Computed values

Calculations on the zirconium–silicon complex (Zr_Hf–Si_Hf) in ferroelectric orthorhombic hafnium(IV) oxide (charge -1, spin 1/2, about C1 symmetry) with r2SCAN on HSE06 geometries (remark: the electron may be partly the host's own) yield a total spin population on the Hf atoms of 0.06 electrons, a total spin population on the O atoms of 0.34 electrons, a total spin population on the Si atoms of 0.60 electrons and a total spin population on the Zr atoms of 0.01 electrons.
With PBEsol on HSE06 geometries, we obtain for the vacancy–hafnium complex (V_O–Hf_La) in hexagonal lanthanum sesquioxide (space group No. 164) (charge 0, spin 1/2, on the O site with 4 La at a mean 2.39 Å, about Cs symmetry) (remark: this charge is never the stable one) a total spin population on the Hf atoms of 0.10 electrons, a total spin population on the La atoms of 0.54 electrons and a total spin population on the O atoms of 0.36 electrons.